Simulation summary

Mg-Mo-Pd-Zn compound Mg3MoPd8Zn4 (space group Pm-3m)
functional: a learned potential, on a structure that the potential relaxed and DFT didn't
volume by a learned potential, on a structure that it relaxed and DFT didn't: 14.55 Å³ per atom
formation energy by a learned potential, on a structure that it relaxed and DFT didn't: -0.522 eV per atom
energy above rivals by a learned potential, on a structure that it relaxed and DFT didn't: 128 meV per atom

Cu3Zr11N16 (copper zirconium nitride) (space group P-3m1)
functional: a learned potential, on a structure that the potential relaxed and DFT didn't
volume by a learned potential, on a structure that it relaxed and DFT didn't: 13.59 Å³ per atom
formation energy by a learned potential, on a structure that it relaxed and DFT didn't: -1.294 eV per atom
energy above rivals by a learned potential, on a structure that it relaxed and DFT didn't: 157 meV per atom

Sc-Zr-Nb-Al compound Sc4ZrNb3Al6 (space group P6mm)
functional: a learned potential, on a structure that the potential relaxed and DFT didn't
volume by a learned potential, on a structure that it relaxed and DFT didn't: 18.44 Å³ per atom
formation energy by a learned potential, on a structure that it relaxed and DFT didn't: -0.398 eV per atom
energy above rivals by a learned potential, on a structure that it relaxed and DFT didn't: 17 meV per atom

Sc4Zr15N20 (space group R-3m)
functional: a learned potential, on a structure that the potential relaxed and DFT didn't
volume by a learned potential, on a structure that it relaxed and DFT didn't: 11.82 Å³ per atom
formation energy by a learned potential, on a structure that it relaxed and DFT didn't: -1.866 eV per atom
energy above rivals by a learned potential, on a structure that it relaxed and DFT didn't: 67 meV per atom

B16 Nb9 Pt2 Sc1 Ti4 (space group Pmmm)
functional: a learned potential, on a structure that the potential relaxed and DFT didn't
volume by a learned potential, on a structure that it relaxed and DFT didn't: 10.91 Å³ per atom
formation energy by a learned potential, on a structure that it relaxed and DFT didn't: -0.899 eV per atom
energy above rivals by a learned potential, on a structure that it relaxed and DFT didn't: 45 meV per atom

SrZr2RuSb (strontium zirconium ruthenium antimonide) (space group P4/nmm)
functional: a learned potential, on a structure that the potential relaxed and DFT didn't
volume by a learned potential, on a structure that it relaxed and DFT didn't: 24.36 Å³ per atom
formation energy by a learned potential, on a structure that it relaxed and DFT didn't: -0.734 eV per atom
energy above rivals by a learned potential, on a structure that it relaxed and DFT didn't: 106 meV per atom

Sr2La5Al2N7 (strontium lanthanum aluminum nitride) (space group I4/mmm)
functional: a learned potential, on a structure that the potential relaxed and DFT didn't
volume by a learned potential, on a structure that it relaxed and DFT didn't: 18.41 Å³ per atom
formation energy by a learned potential, on a structure that it relaxed and DFT didn't: -1.177 eV per atom
energy above rivals by a learned potential, on a structure that it relaxed and DFT didn't: 138 meV per atom

Mn8Pd15Ge8H (space group F-43m)
functional: a learned potential, on a structure that the potential relaxed and DFT didn't
volume by a learned potential, on a structure that it relaxed and DFT didn't: 14.35 Å³ per atom
formation energy by a learned potential, on a structure that it relaxed and DFT didn't: -0.431 eV per atom
energy above rivals by a learned potential, on a structure that it relaxed and DFT didn't: 52 meV per atom

Pd-In-Al compound Pd2InAl (space group P4/mmm)
functional: a learned potential, on a structure that the potential relaxed and DFT didn't
volume by a learned potential, on a structure that it relaxed and DFT didn't: 15.46 Å³ per atom
formation energy by a learned potential, on a structure that it relaxed and DFT didn't: -0.786 eV per atom
energy above rivals by a learned potential, on a structure that it relaxed and DFT didn't: 13 meV per atom

Al3NbMo6N12 (aluminum niobium molybdenum nitride) (space group P312)
functional: a learned potential, on a structure that the potential relaxed and DFT didn't
volume by a learned potential, on a structure that it relaxed and DFT didn't: 9.82 Å³ per atom
formation energy by a learned potential, on a structure that it relaxed and DFT didn't: -0.768 eV per atom
energy above rivals by a learned potential, on a structure that it relaxed and DFT didn't: 67 meV per atom

Cu2 Hg1 Si1 Te4 (space group P2_1/m)
functional: a learned potential, on a structure that the potential relaxed and DFT didn't
volume by a learned potential, on a structure that it relaxed and DFT didn't: 27.26 Å³ per atom
formation energy by a learned potential, on a structure that it relaxed and DFT didn't: -0.115 eV per atom
energy above rivals by a learned potential, on a structure that it relaxed and DFT didn't: 56 meV per atom

Zr-Pb compound ZrPb2 (space group Fddd)
functional: a learned potential, on a structure that the potential relaxed and DFT didn't
volume by a learned potential, on a structure that it relaxed and DFT didn't: 24.15 Å³ per atom
formation energy by a learned potential, on a structure that it relaxed and DFT didn't: -0.192 eV per atom
energy above rivals by a learned potential, on a structure that it relaxed and DFT didn't: 47 meV per atom

Mg-Rh-Bi compound Mg2Rh3Bi2 (space group I4/mmm)
functional: a learned potential, on a structure that the potential relaxed and DFT didn't
volume by a learned potential, on a structure that it relaxed and DFT didn't: 18.28 Å³ per atom
formation energy by a learned potential, on a structure that it relaxed and DFT didn't: -0.315 eV per atom
energy above rivals by a learned potential, on a structure that it relaxed and DFT didn't: 77 meV per atom

LaY3Hf3N8 (lanthanum yttrium hafnium nitride) (space group Cmc2_1)
functional: a learned potential, on a structure that the potential relaxed and DFT didn't
volume by a learned potential, on a structure that it relaxed and DFT didn't: 13.73 Å³ per atom
formation energy by a learned potential, on a structure that it relaxed and DFT didn't: -1.834 eV per atom
energy above rivals by a learned potential, on a structure that it relaxed and DFT didn't: 26 meV per atom

Cs1 Nb10 Se4 Ta15 Te6 (space group P4)
functional: a learned potential, on a structure that the potential relaxed and DFT didn't
volume by a learned potential, on a structure that it relaxed and DFT didn't: 23.57 Å³ per atom
formation energy by a learned potential, on a structure that it relaxed and DFT didn't: -0.390 eV per atom
energy above rivals by a learned potential, on a structure that it relaxed and DFT didn't: 39 meV per atom

Ni-Ag-Bi compound Ni3AgBi4 (space group P6_3/mmc)
functional: a learned potential, on a structure that the potential relaxed and DFT didn't
volume by a learned potential, on a structure that it relaxed and DFT didn't: 20.53 Å³ per atom
formation energy by a learned potential, on a structure that it relaxed and DFT didn't: 0.026 eV per atom
energy above rivals by a learned potential, on a structure that it relaxed and DFT didn't: 48 meV per atom

Co2ZnSi (cobalt zinc silicide) (space group P4/mmm)
functional: a learned potential, on a structure that the potential relaxed and DFT didn't
volume by a learned potential, on a structure that it relaxed and DFT didn't: 11.02 Å³ per atom
formation energy by a learned potential, on a structure that it relaxed and DFT didn't: -0.350 eV per atom
energy above rivals by a learned potential, on a structure that it relaxed and DFT didn't: -12 meV per atom

TlCa2N2 (thallium calcium nitride) (space group I4/mmm)
functional: a learned potential, on a structure that the potential relaxed and DFT didn't
volume by a learned potential, on a structure that it relaxed and DFT didn't: 16.98 Å³ per atom
formation energy by a learned potential, on a structure that it relaxed and DFT didn't: -0.454 eV per atom
energy above rivals by a learned potential, on a structure that it relaxed and DFT didn't: 143 meV per atom

Zn2Hf3Se8 (zinc hafnium selenide) (space group P4_332)
functional: a learned potential, on a structure that the potential relaxed and DFT didn't
volume by a learned potential, on a structure that it relaxed and DFT didn't: 24.53 Å³ per atom
formation energy by a learned potential, on a structure that it relaxed and DFT didn't: -1.239 eV per atom
energy above rivals by a learned potential, on a structure that it relaxed and DFT didn't: 115 meV per atom

Zr2CI (space group P63/mmc)
functional: a learned potential, on a structure that the potential relaxed and DFT didn't
volume by a learned potential, on a structure that it relaxed and DFT didn't: 18.52 Å³ per atom
formation energy by a learned potential, on a structure that it relaxed and DFT didn't: -0.806 eV per atom
energy above rivals by a learned potential, on a structure that it relaxed and DFT didn't: 152 meV per atom

B2 La2 N2 Ni2 O1 Sr1 (space group I4/mmm)
functional: a learned potential, on a structure that the potential relaxed and DFT didn't
volume by a learned potential, on a structure that it relaxed and DFT didn't: 13.81 Å³ per atom
formation energy by a learned potential, on a structure that it relaxed and DFT didn't: -1.378 eV per atom
energy above rivals by a learned potential, on a structure that it relaxed and DFT didn't: 32 meV per atom

NaAl3B8 (sodium aluminum boride) (space group P6/mmm)
functional: a learned potential, on a structure that the potential relaxed and DFT didn't
volume by a learned potential, on a structure that it relaxed and DFT didn't: 9.06 Å³ per atom
formation energy by a learned potential, on a structure that it relaxed and DFT didn't: -0.065 eV per atom
energy above rivals by a learned potential, on a structure that it relaxed and DFT didn't: 61 meV per atom

LaAu2As2 (lanthanum gold arsenide) (space group P4/nmm)
functional: a learned potential, on a structure that the potential relaxed and DFT didn't
volume by a learned potential, on a structure that it relaxed and DFT didn't: 21.09 Å³ per atom
formation energy by a learned potential, on a structure that it relaxed and DFT didn't: -0.573 eV per atom
energy above rivals by a learned potential, on a structure that it relaxed and DFT didn't: 158 meV per atom

SrSc2Hf2N5 (space group Cm)
functional: a learned potential, on a structure that the potential relaxed and DFT didn't
volume by a learned potential, on a structure that it relaxed and DFT didn't: 12.47 Å³ per atom
formation energy by a learned potential, on a structure that it relaxed and DFT didn't: -1.781 eV per atom
energy above rivals by a learned potential, on a structure that it relaxed and DFT didn't: 102 meV per atom